Simulation summary

crystal  symmetry  case  theory  remark  substitutional energy [eV]
KHgC2N2I  #63  Sr_K, sublattice concentration 1/6  LDA  doubtful: it includes the strain energy of another functional's geometry  -0.75